Q: What does TM give for ordered Cs₂AuAs₀.₅P₀.₅ (Amm2)?
A: The average volume per atom is 34.0 Å³ per atom.

Task: estimate the rev-vdW-DF2 result for Hf₃SnSe₈ (R3̄m).
Answer: formation energy per atom -1.05 eV atom⁻¹